Computed values

Calculations on an orthorhombic (Pca2_1) HfO2(111) ferroelectric capacitor with Ru(0001) electrodes at zero bias (6 cation planes thick, hcp Ru strained to fit the film, abrupt single-domain model, polarization counted from cubic fluorite, polarized from bottom to top, with one O vacancy in the outermost layer at the top interface, one per 45 Å², neutral cell) with RPBE on r2SCAN+rVV10 geometries (remark: not checked against measurements) yield an uncorrected energy cost of creating a vacancy, taking O2 at 0 K as the reference state of 3.42 eV. With LAK on r2SCAN geometries, we obtain for an O atom (bonded to 2 Ga; 2.94 Å from the defect) at interstitial H (charge -1; as H on metal; nearest metals In at 1.7 Å, Ga at 3.1 Å, Ga at 3.5 Å, Zn at 3.7 Å and Ga at 3.7 Å) in InGaZnO4 in a low-density amorphous state at 5.24 g/cm³ (remark: such values missed their lab check; a learned potential made the glass; usually not the lowest form at this charge) a ¹⁷O NMR quadrupolar coupling parameter C_Q of -5.74 MHz. With optB88-vdW//r2SCAN+rVV10, we obtain for RuO4 adsorbed on a-Al2O3 (7.2 OH/nm²) (1.11 nm² periodic slab model) (remark: not checked against measurements; includes a surface proton's move; one patch of a glass that a learned potential made; the slab has a lower form) a molecular E_ads, negative for exothermic adsorption of -0.88 eV. With DFT (PBEsol), we obtain for the crystal surface cut parallel to the (3 3 -2) plane of tungsten disilicide (WSi2) (C11b structure, unreconstructed, vicinal to (110), lowest-energy edge termination in PBEsol at midway chemical potentials, whose least coordinated atom is Si with 5 neighbours, with 1 more Si atom per period than the crystal and its terraces would have) (remark: not checked against measurements) a vacuum work function of 4.4 eV. With DLPNO-CCSD(T)/CBS//B3LYP-D4 plus ωB97M-V/SMD solvation, we obtain for the cleavage of the Si–Si bond in the Si cluster model SiHF2-SiH3 by aqueous F⁻ (3 additional explicit H₂O, etchant at 1 mol L⁻¹, associative reaction path) (remark: this method missed its lab check; in ωB97M-V/SMD it lies below a neighboring minimum, so is no barrier from that side) a relative Gibbs energy of TS4 (2 H transfers, 25 °C, separated reactants taken as zero) of 37.3 kJ mol⁻¹. Calculations on the silicon self-interstitial (Si_i) in diamond cubic silicon (charge +1, spin 1/2, about C3v symmetry, nucleus: Si with 5 Si at 2.35 to 2.47 Å, 2.41 Å from the atom with the most spin, mean of 3 alike) with DD-PBE0 on HSE06 geometries (remark: this charge is never the stable one; the isotropic part lacks core polarization) yield an isotropic part of the ²⁹Si hyperfine tensor of -38.4 MHz and an anisotropic part b of the silicon-29 hyperfine interaction (where A∥ = a + 2b) of -3.00 MHz. Calculations on the gas-phase reaction SnCl2(PMe3) → SnCl2 + PMe3 with ωB97M-V//PBE0-D3(BJ) (remark: not checked against measurements) yield a bond dissociation enthalpy, ΔH_298 of 102.8 kJ mol⁻¹, a Gibbs free energy of reaction at 298 K and 1 bar of 57 kJ mol⁻¹, a Gibbs free energy of reaction at 500 K and 1 bar of 23 kJ mol⁻¹ and a Gibbs free energy of reaction at 700 K and 1 bar of -9 kJ mol⁻¹. Calculations on POF3 adsorbed on Mo(110) with detailed balance with unit sticking on RPBE//rev-vdW-DF2 (remark: the same calculation in rev-vdW-DF2 missed its lab check on binding energies) yield a common logarithm of the desorption rate coefficient k_des in s⁻¹ at 200 °C of 9.2, a common logarithm of the desorption rate coefficient k_des in s⁻¹ at 300 °C of 10.4 and a common logarithm of the desorption rate coefficient k_des in s⁻¹ at 400 °C of 11.3. With DFT (r2SCAN), we obtain for a silver interstitial (Ag_i) in 4H-silicon carbide (overall spin moment 1 μB when the defect charge is +2, 0 μB when it is +1, metastable arrangement when it is +1) (remark: such barriers missed their lab check, and real ones can be far lower) a height of the crossing point above the initial-state minimum in the configuration coordinate diagram, hole capture at q = +1 of 0.00 eV and an activation barrier for capture of a hole at charge +1, Marcus model of 0.00 eV. Calculations on an O atom (bonded to 1 Ga and 2 Zn; 3.01 Å from the defect) at an O vacancy holding one H (charge -1; as H on metal; the missing O was bonded to 2 In and 1 Ga; nearest metals Ga at 1.8 Å, In at 1.8 Å, In at 2.0 Å, Ga at 3.2 Å and Ga at 3.2 Å) in amorphous indium gallium zinc oxide with an atomic ratio of In:Ga:Zn = 1:3:2 with LAK on r2SCAN geometries (remark: such values missed their lab check; a learned potential made the glass; it may ionize in a larger cell; metals trap two of the electrons, and in HSE06 such forms are almost never as stable as charge +1) yield a ¹⁷O NMR quadrupolar coupling parameter C_Q of 4.18 MHz. Calculations on an N dangling bond (backed by two Si) near the interface of SiO2 on Si3N4 (model 2) (in the amorphous Si3N4, 0.9 Å away from interface 2) with TASK (remark: one site in one model; the glass itself may hold the carrier; the same calculation in HSE06 missed its lab check) yield a (0/-1) charge transition level above the VBM of amorphous Si3N4 of 0.50 eV. With r2SCAN+rVV10, we obtain for N(ads) on bare Ir(111), atomic adsorption (adsorbate density 0.98 nm^-2) (remark: this method missed its lab check) an adsorbate binding energy E_b (more negative = stronger binding) of -5.07 eV and an adsorption energy E_ads, with ½ E(N2) as the adsorbate reference of -0.27 eV. Calculations on a Ga atom (with a share of the trapped electrons; neighbours O at 1.88, 1.88 and 1.88 Å; nearest metal In at 2.97 Å; 1.67 Å from the defect) at an O vacancy (charge 0; the missing O was bonded to 2 In and 1 Ga; nearest metals Ga at 1.7 Å, In at 1.9 Å, In at 2.0 Å, Ga at 3.7 Å and In at 3.7 Å) in amorphous In-Ga-O with In:Ga = 1:1 with DFT (r2SCAN) (remark: a learned potential made the glass; the structure isn't a minimum in HSE06) yield an increase in s-electron count within the atomic sphere relative to the same atom without the defect of 0.07. Calculations on the gas-phase dissociative ionization e⁻ + RhMeF2 → RhMeF + F⁺ + 2 e⁻ with CCSD(T)//ωB97X-D3(BJ) (remark: not checked against measurements) yield a thermochemical onset at 0 K of 21.45 eV. Calculations on perovskite SrTiO3 with 1 Zr for Ti in 4 formula units ((110) film clamped to the lattice of SrRuO3, space group P1) with DFT (PBEsol) (remark: not checked against measurements; for one orientation of the dopants) yield an energy of the strained cell relative to the stress-free cell of 24.3 meV per formula unit, an average in-plane stress (tensile positive) of -4.1 GPa and an imposed biaxial strain (positive values are tensile) of -1.20 %. Calculations on the bound Br–vacancy pair, with the vacancy on the Al site, in tetragonal copper dialuminide (CuAl2) (I4/mcm) with PBEsol on rescaled r2SCAN geometries (remark: not checked against measurements; the small cell strains the interstitial, raising its energy) yield a log₁₀(N_vac/N_host) for a trapped Br fraction of 0.5 at T = 100 °C of -30.2, a log₁₀(N_vac/N_host) for a trapped Br fraction of 0.5 at T = 400 °C of -17.3 and a log₁₀(N_vac/N_host) for a trapped Br fraction of 0.5 at T = 800 °C of -11.3.